DFT results

InTaSe<sub>4</sub> [No. 13], +2% strain along the [100] axis, no transverse cell relaxation by PBEsol => density of states within about 0.4 eV of the Fermi energy 0.223 states/eV per atom, elastic strain energy 2.279 meV per atom, applied uniaxial stress (σ > 0 for tension) 1.493 GPa
Nb2Pd [I4/mcm] by AM05 (remark: doubtful: the average over energy may be far from the value at the Fermi level itself, and can even change the other way) => density of states within about 0.2 eV of the Fermi energy 1.131 states/eV per atom
LaTiIr<sub>2</sub>Ga [No. 119] by PET-MAD-S 1.6 (machine-learned potential) => C<sub>44</sub> 23.62 GPa, Poisson's ratio from the Hill-averaged bulk and shear moduli 0.404, polycrystalline longitudinal sound velocity 3.837 km s⁻¹, transverse sound velocity v<sub>t</sub> of the polycrystalline aggregate 1.543 km s⁻¹, elastic Debye temperature θ<sub>D</sub> 193.9 K
BaZnTe2O7 [Ama2], -2% biaxial strain parallel to (001) by HSE06 => calculated E<sub>g</sub> 3.82 eV
CsMgZnBO3Br2 [R3] by r2SCAN => minimum optical phonon frequency ω<sub>min</sub> at the Γ point (imaginary modes negative) 30.65 1/cm, relative permittivity ε<sub>r</sub> (electronic contribution, averaged over directions) 2.446, direction-averaged n(0) 1.564, birefringence Δn (n<sub>e</sub> − n<sub>o</sub>) 0.025
K<sub>2</sub>TiF<sub>4</sub>Cl<sub>2</sub> [No. 12] by PBEsol (remark: doubtful) => average electron effective mass 8.37 m_e
Mg<sub>6</sub>IrRh<sub>2</sub> [No. 164] by PBEsol => ρ(300 K) 10.4 micro-ohm cm
CuSiO3 [Pmma] by r²SCAN+D3(BJ) (remark: not the ground state) => max. atomic spin moment m<sub>s</sub> 0.722 μB
AgBS<sub>2</sub> [No. 4] by PBEsol => formation energy -0.23 eV per atom
BaSrSn [No. 216] by LDA => G<sub>H</sub> 11.93 GPa, E<sub>Hill</sub> 31.08 GPa, C<sub>11</sub> 48.07 GPa, C<sub>12</sub> 15.35 GPa, C<sub>44</sub> 9.64 GPa
MgCdZnSe<sub>3</sub> [No. 44] by rev-vdW-DF2 => average electron effective mass 0.11 m_e
Ag2BiGaSe4 [I-4] by LDA (remark: without LO-TO splitting) => highest optical phonon frequency at Γ 237 1/cm